Calculated properties

compound, space group, case, theory, remark, result
amorphous InGaZnO_x (In/Ga/Zn molar ratio 3/2/1), -, "In atom (neighbours O at 2.05, 2.10, 2.15, 2.17, 2.18 and 2.47 Å; nearest metal Ga at 3.20 Å; 3.32 Å from the defect) at interstitial H (charge +1; as a hydroxyl; nearest metals Ga at 2.4 Å, In at 2.6 Å, Ga at 2.7 Å, Ga at 2.7 Å and In at 3.2 Å)", HSE06 ΔSCF on r²SCAN geometries, "not checked against measurements; a learned potential made the glass; without the cell's charged background, about 0.2 eV higher per unit of positive charge", "In 3d chemical shift in binding energy, referenced to the average of all In sites in the defect-free film -0.27 eV"
anatase TiO2, -, "magnesium–fluorine defect pair (MgTi–FO), charge 0, spin 1/2, about C2v symmetry, nucleus: F with 1 Mg at 2.08 Å and 2 Ti at 2.08 Å, part of the defect, 4.25 Å from the atom with the most spin", PBEsol on HSE06 geometries, this charge is never the stable one; in a test radical the isotropic part was over 25% off the all-electron value, ¹⁹F isotropic hyperfine interaction A_iso -0.11 MHz; axial component b of the fluorine-19 hyperfine interaction (A∥ = a_iso + 2b) 0.67 MHz
(110)-oriented CuCl surface, -, "reaction Cu* + Cl* + Hacac(g) → Cu vacancy + Cu(acac)(g) + HCl(g) at a top Cu atom (originally bonded to 3 Cl), surface area of 1.60 nm² per cell", RPBE//r²SCAN+rVV10, "r2SCAN+rVV10 missed its lab check on which materials etch; the whole slab distorted, so it may not be the real surface", overall reaction energy per removed atom 1.92 eV
amorphous In-Zn oxide (In:Zn = 2:1), -, "O atom (neighbours Zn at 2.01 Å (which has 3 O), Zn at 2.02 Å (4 O), In at 2.24 Å (5 O), In at 2.28 Å (6 O); 2.65 Å from the defect) at an O vacancy with one H 2.7 Å away (charge -1; as H on metal; the missing O was bonded to 3 In and 1 Zn; the metals nearest to the vacant site are In at 1.5 Å, In at 2.1 Å, Zn at 2.2 Å, In at 2.4 Å and In at 3.7 Å)", r2SCAN meta-GGA, "not checked against measurements; a learned potential made the glass; it may ionize in a larger cell; metals trap two of the electrons, and in HSE06 such forms are almost never as stable as charge +1; without the cell's charged background, about 0.2 eV higher per unit of positive charge; with the core hole its sign may differ", "initial-state O 1s core-level binding energy shift relative to the O average in the defect-free film 0.10 eV; O 1s BE shift (initial state only, same atom, defective minus pristine) 0.32 eV"
Ru_2 cluster on monolayer MoTe2, -, unreacted with the surface, HSE06+D3(BJ)//r²SCAN+rVV10, the same calculation in r2SCAN+rVV10 missed its lab check; rests on an intact structure that is metastable against reacting with the surface; the flat form isn't level, ΔE(upright or heaped − flat-lying) 0.68 eV
regular Si-Si bond with added 2 H near the interface of SiO2 on relaxed Si0.5Ge0.5(001), -, "d_int = 0.7 Å (in Si0.5Ge0.5, from interface #2)", HSE06 hybrid DFT, one site in one model; one charge is only metastable; the passivant doesn't stay bonded at the defect; this method missed its lab check, thermodynamic charge transition level ε(+2/+1) referenced to the Si0.5Ge0.5 valence band maximum -0.13 eV; thermodynamic charge transition level ε(+2/0) referenced to the Si0.5Ge0.5 valence band maximum -1.23 eV
"hydrogen interstitial defect in a-In-Sn-O, In/Sn = 5/1", -, "number of atoms: 155, sample index: 4", r2SCAN meta-GGA, a learned potential made the glass; not checked against measurements, "average site energy over all O sites, referenced to the lowest-energy configuration found, q = +1 1.06 eV; standard deviation of the energy over all O sites, charge +1 0.37 eV"
V_O + 2H defect close to the β-Ga2O3(-201)/amorphous Al2O3 interface, -, 3.3 Å inside β-phase Ga2O3 from interface #1, r2SCAN meta-GGA, one site in one model; a metastable level in HSE06; the passivant doesn't stay bonded at the defect; the same calculation in HSE06 missed its lab check, thermodynamic transition level ε(+4/+3) relative to the β-Ga2O3 VBM 2.81 eV
cubic GaP, -, "tin replacing phosphorus (SnP), charge +1, spin 1, about C3v symmetry, nucleus: Ga with 3 P at 2.32 to 2.34 Å and 1 Sn at 2.64 Å, 2.64 Å from the atom with the most spin, mean of 3 alike", HSE06 hybrid DFT, the ground state is unsure; the isotropic part lacks core polarization, "isotropic hf interaction constant a of ⁶⁹Ga -1.63 MHz; b(⁶⁹Ga) (axial hf term, A∥ = a + 2b) 23.6 MHz"
"the aqueous conversion of [WO2(C6H5O3)(OH)2]⁻ (distorted octahedral, singlet, ligand bound by 1 carbonyl O and 1 phenolic O) to [WO3(C6H5O3)]⁻ (trigonal bipyramidal, singlet, ligand bound by 1 carbonyl O and 1 phenolic O)", -, "balanced by liquid water; ligand, in any protonation state: maltolate", r²SCAN-D4/SMD//B3LYP-D4 with no outer waters, not checked against measurements, ΔG⦵ at 25 °C 7.3 kJ/mol
zinc-blende GaAs, F-43m, "S on As's site next to Si on Ga's site, charge 0, atom: S with 3 Ga at 2.34 to 2.35 Å, part of the defect", r2SCAN meta-GGA, -, ground-state Bader charge of S -0.89 e
TiN(111)/o-Hf0.5Zr0.5O2/TiN(111) heterostructure with extra O at an areal density of 5.6 nm⁻², -, O atom (bonded to 2 Hf at 2.03 to 2.16 Å and 1 Zr at 2.05 Å; 2.9 Å from the defect's centre; 4.2 Å into the orthorhombic Hf0.5Zr0.5O2 from the electrode's outer plane that the polarization points away from) at Al on Zr's site (3.1 Å into the orthorhombic Hf0.5Zr0.5O2 from the electrode's outer plane that the polarization points away from) in a stack, r²SCAN ΔSCF, atoms' shifts narrowly missed their lab check; one small model of the interface; the oxide has a head-to-head domain wall; the shift's zero is unsure by a few tenths of an eV, O 1s core-level shift from the average 3–5.5 Å-from-metal line of undefected orthorhombic Hf0.5Zr0.5O2 -0.58 eV
"Cd-doped Ge (Fd-3m, 6.8×10²⁰ cm⁻³, 1.56 at.% substitutional Cd)", -, "periodic neutral impurities, r2SCAN lattice of the undoped host, spin-orbit coupling neglected, conduction band minimum taken at the L point", TASK on r²SCAN geometries, not checked against measurements, Fermi energy measured down from the top of the valence band in the dopant-free host with as many holes and a uniform neutralizing background 0.539 eV
sapphire (Al2O3), -, "silicon–silicon defect pair (SiAl–SiAl), charge +1, spin 1/2, about C1 symmetry, nucleus: O with 1 Si at 1.70 Å and 2 Al at 1.85 to 1.96 Å, 2.45 Å from the atom with the most spin", r²SCAN on HSE06 geometries, this charge is never the stable one; in a test radical the isotropic part was over 25% off the all-electron value, a_iso(¹⁷O) -119 MHz; electron–nuclear dipolar coupling constant T for ¹⁷O (A∥ = A_iso + 2T) -9.87 MHz
interstitial O at the interfaces of SiO2 on both polar surfaces of Al0.25Ga0.75N, -, "5.1 Å into the Al0.25Ga0.75N from interface 2, the N face, (000-1), of Al0.25Ga0.75N against SiO2, bonded to 2 Al + 2 Ga at charge +2, bonded to 3 Al at charge -2", TASK, one site in one model; includes a wider rearrangement of the stack; the defect moves or rebonds away from this site; the same calculation in HSE06 missed its lab check, thermodynamic charge transition level ε(+2/+1) referenced to the Al0.25Ga0.75N valence band maximum 0.92 eV; thermodynamic charge transition level ε(+1/0) referenced to the Al0.25Ga0.75N valence band maximum 1.09 eV
"GaSe-type In2SSe homobilayer with Se-terminated inner faces and S-terminated outer faces in AbbA BaaB stacking, In pairs in the middle of each layer", -, "stacking notation starts at the bottom, capitals mark anions", optB86b-vdW, not checked against measurements; sensitive to the choice of valence shells, interlayer gap Δz between the interfacial atomic planes 3.092 Å
HfZrO4, Pc, "lanthanum–fluorine defect pair (LaHf–FO), polar orthorhombic phase, alternating Hf/Zr (001) layers, charge state +1, S = 1/2, O site coordinated by 1 Hf and 2 Zr (average distance 2.11 Å), approximately C1 symmetry", HSE06 hybrid DFT, "a lower, rearranged state exists", net spin magnetization summed over all F sites 0.00 electrons; net spin magnetization summed over all Hf sites -0.02 electrons; net spin magnetization summed over all La sites 0.03 electrons; net spin magnetization summed over all O sites 0.99 electrons; net spin magnetization summed over all Zr sites -0.01 electrons
Ru(10-10) with 4.4 F per nm² on its terrace, -, "etch step *RuF2 + *F → RuF3(g) (the Ru is an adatom, and takes F from the terrace), 0.92 nm² cell", RPBE//r²SCAN+rVV10, not checked against measurements; its electronic state is in doubt; r2SCAN+rVV10's magnetism here may be an artefact, surface reaction energy before product desorption 0.04 eV
HfSiO4, I41/amd, "copper replacing hafnium (CuHf), in the q = -3 charge state", r2SCAN meta-GGA, such values missed their lab check; the frozen core may make Si's shifts 10 to 20% too large, "initial-state chemical shift of the Si 2p binding energy with respect to the defect-free host, averaged over 2 atoms located 3.0 Å from the center of the defect -1.33 eV; ΔEB(Si 2p) w.r.t. perfect bulk (initial-state approx., 1 atom, 3.6 Å from defect center) -1.10 eV"
reactant complex of the gas-phase abstraction Mo(PhMe)2 + OH → Mo(cyclo[C(CH2)CHCHCHCHCH])(PhMe) + H2O, -, calculated as a doublet, PBE0-D3(BJ)//ωB97X-D3(BJ), not checked against measurements, 298 K enthalpy referenced to the isolated reactants -104.6 kJ/mol
Si(OH)3-OH(aq) hydrolysis via Si–O scission, -, "etchant at 1 mol/L, no additional explicit waters, associative path other than the lowest found", r²SCAN-D4/SMD//B3LYP-D4, this method missed its lab check, "overall free-energy barrier ΔG‡ (25 °C, largest climb from the reactants or any earlier minimum) 131.9 kJ/mol"
beta-Ga2O3, C2/m, "Fe on Ga's site next to Li on Ga's site, charge +1, spin 3, on the Ga site with 4 O at a mean 1.84 Å and the Ga site with 6 O at a mean 2.00 Å, about C1 symmetry, nucleus: O with 2 Ga at 1.90 to 2.02 Å and 1 Li at 1.95 Å, 4.61 Å from the atom with the most spin", HSE06 hybrid DFT, -, integrated p spin density inside the atomic PAW sphere 0.674 electrons
amorphous InGaZnO_x (In/Ga/Zn molar ratio 1/1/4), -, "O atom (bonded to 1 Ga and 2 Zn; to 1 Ga and 3 Zn without the defect; 3.89 Å from the defect) at interstitial H (charge +1; as a hydroxyl; nearest metals Zn at 2.4 Å, In at 2.5 Å, Zn at 2.5 Å, In at 2.6 Å and Zn at 2.7 Å)", r2SCAN meta-GGA, "not checked against measurements; a learned potential made the glass; includes a lasting rearrangement of the glass; without the cell's charged background, about 0.2 eV higher per unit of positive charge; with the core hole its sign may differ", "initial-state O 1s core-level binding energy shift relative to the O average in the defect-free film -0.15 eV; O 1s BE shift (initial state only, same atom, defective minus pristine) -0.08 eV"
YAl3N4, Cm, "rhenium replacing aluminum (ReAl), atomically ordered alloy, substitution at the 2a Wyckoff site, 4 neighbouring N atoms, average site–N distance 1.96 Å", r2SCAN meta-GGA, -, QTAIM charge of the Re atom with the defect in the -2 charge state 0.31 e